Calculated properties

PET-OMat-S (machine-learned potential) run on Sn3Ag [P4/mmm, no. 123] finished: bulk elastic modulus = 54 GPa
HSE12s run on ordered Mg0.5Zn0.5SiSb2 [I-4, no. 82] finished: theoretical Eg^dir = 1.228 eV
HISS run on SrOBr [C2/m], at 3 GPa finished: theoretical Eg^dir = 5.529 eV
r²SCAN+rVV10 run on SnHfSSe3 [P3m1, no. 156], 1.5 GPa finished: mean atomic volume = 24.0 Å^3/atom
DFT-PBEsol run on AlPdTi [P6_3/mmc, no. 194], +2% biaxial strain parallel to (0001) finished: theoretical energy band gap = 0.00 eV
RPA@r²SCAN run on Cu2HOCl [P4mm, no. 99] finished: formation energy from the elements = -0.58 eV per atom
DFT-PBEsol run on Hf2O [P-3m1, no. 164], fixed Ti2O cell finished: phonon-limited basal-plane resistivity at room temperature = 19.39 μΩ cm, e-ph resistivity at room temperature (I ∥ c) = 7.419 μΩ cm, electron-phonon mass enhancement parameter λ = 0.255, 300 K electron mean free path = 12.44 nm
DFT-PBEsol run on ordered Cd0.2Zn0.8S0.2Se0.8 [I-4m2, no. 119] finished: theoretical energy band gap = 1.08 eV
DFT-PBEsol run on Ru4WTi3 [P4/mmm, no. 123] finished: mean atomic volume = 14.2 Å^3/atom
LDA+U run on SmIr2Ge2 [I4/mmm] finished: DOS within ~0.2 eV of EF = 0.430 states/eV per atom, near-EF spin polarization = 26.52 %, maximum site-projected spin moment = 5.674 μB
MACE-MPA-0 (machine-learned potential) run on PtIr3Nd2 [R-3m, no. 166] finished: mean atomic volume = 19.2 Å^3/atom
DFT-PBEsol run on Sn2Cu2Ca [C2/m, no. 12], -0.5% uniaxial deformation along [001] (remark: without LO-TO splitting) finished: top zone-centre optical mode = 224 1/cm